Computed values

When Nb4CN2 (space group I-4m2) is calculated with DFT (PBE) (remark: doubtful: it includes the strain energy of another functional's geometry), the heat of formation is -0.97 eV/atom.
We ran DFT (PBEsol) on the (001) surface of rock-salt ZrN (space group Fm-3m) (20.5 Å film) and found that its surface energy γ is 1.61 J m-2.